Simulation summary

When Ca2MgH6 (P-3m1) is calculated with DFT-PBEsol, the reciprocal of the direction-averaged inverse hole effective mass is 0.351 m0, the modulus of rigidity (Hill average) is 44.47 GPa, the VRH Young's modulus is 104.9 GPa, the elastic stiffness constant C11 is 107.9 GPa, the elastic stiffness constant C12 is 17.36 GPa and the elastic stiffness constant C13 is 32.76 GPa. We ran DFT-PBEsol on monoclinic KSSbTe (P2₁/m) (remark: doubtful) and found that its reciprocal of the direction-averaged inverse hole effective mass is 0.732 m0. When trigonal ClH₂I₃LuY (P3m1) (1/1 superlattice) is calculated with optB88-vdW, the reciprocal of the direction-averaged inverse hole effective mass is 1.289 m0. We ran MVS on rhombohedral CaO₂Sr (R3̄m) (2/2 superlattice) and found that its reciprocal of the direction-averaged inverse hole effective mass is 1.054 m0. We ran DFT (r2SCAN) on PtSnO (Pca21) and found that its reciprocal of the direction-averaged inverse hole effective mass is 1.110 m0. We ran DFT-PBEsol on tetragonal hafnium germanate (I4₁/a) (remark: doubtful) and found that its reciprocal of the direction-averaged inverse hole effective mass is 1.376 m0. When rhombohedral BrCl₂Rb (R3̄m) is calculated with MS2, the reciprocal of the direction-averaged inverse hole effective mass is 2.511 m0. We ran TM on orthorhombic AlGaMgSe₄ (P222) (3/3 superlattice) (remark: doubtful) and found that its reciprocal of the direction-averaged inverse hole effective mass is 1.165 m0. We ran mTASK on Bi2TaNbO8 (P-1) (2 + 2 superlattice) and found that its reciprocal of the direction-averaged inverse hole effective mass is 0.843 m0. We ran DFT-PBEsol on orthorhombic In₂SSe (Pmn2₁) (2/2 superlattice) (remark: doubtful: it relaxed to a cell whose proportions differ from the given one's by over 8%) and found that its reciprocal of the direction-averaged inverse hole effective mass is 0.280 m0 and its median photon energy of the optical transitions is 3.303 eV. We ran DFT (r2SCAN) on LiLa2AuO2S2 (P-4m2) and found that its reciprocal of the direction-averaged inverse hole effective mass is 0.679 m0. When rhombohedral CsScTe₂ (R3̄m) is calculated with DFT-PBEsol, the reciprocal of the direction-averaged inverse hole effective mass is 0.275 m0. When monoclinic Al₂AsPRb₂ (P2/m) (1/1 superlattice) is calculated with DFT (r2SCAN), the reciprocal of the direction-averaged inverse hole effective mass is 0.460 m0. We ran hybrid DFT (HSE06) on orthorhombic Mg₃S₂Te₂Zn (Pmm2) (remark: doubtful) and found that its reciprocal of the direction-averaged inverse hole effective mass is 0.559 m0. When tetragonal Ga₄N₂PSb (I4̄) is calculated with DFT (r2SCAN) (remark: doubtful), the reciprocal of the direction-averaged inverse hole effective mass is 0.407 m0. We ran HSEsol on tetragonal CsMg₂RbSb₂ (P4mm) and found that its reciprocal of the direction-averaged inverse hole effective mass is 0.473 m0, its modulus of rigidity (Hill average) is 13.23 GPa, its VRH Young's modulus is 32.82 GPa, its elastic stiffness constant C11 is 52.33 GPa, its elastic stiffness constant C12 is 7.31 GPa and its elastic stiffness constant C13 is 12.31 GPa. We ran DFT (r2SCAN) on SrCu2O2 (I41/amd) and found that its reciprocal of the direction-averaged inverse hole effective mass is 0.781 m0. We ran SOGGA on monoclinic AuCs₂CuSeTe (Cm) (1/1 superlattice) and found that its reciprocal of the direction-averaged inverse hole effective mass is 0.489 m0. When monoclinic CdN₃TaZn (Cm) (1/1 superlattice) is calculated with DFT (LDA), the reciprocal of the direction-averaged inverse hole effective mass is 1.255 m0. We ran DFT (LDA) on orthorhombic AsBaLi (Cmcm) and found that its reciprocal of the direction-averaged inverse hole effective mass is 0.366 m0. When triclinic Ca₃S₄SeSr₃Te (P1) (1/1 superlattice) is calculated with DFT (r2SCAN), the reciprocal of the direction-averaged inverse hole effective mass is 0.536 m0. When monoclinic AlGaN₄Sc₂ (Pm) (1/1 superlattice) is calculated with AM05, the reciprocal of the direction-averaged inverse hole effective mass is 1.407 m0. We ran DFT (r2SCAN) on orthorhombic Ag₂SSiTe₂ (Cmc2₁) and found that its reciprocal of the direction-averaged inverse hole effective mass is 0.682 m0. We ran hybrid DFT (HSE06) on orthorhombic CdHgSe₂Te₄Zn₄ (C222) (1/1 superlattice) and found that its reciprocal of the direction-averaged inverse hole effective mass is 0.320 m0.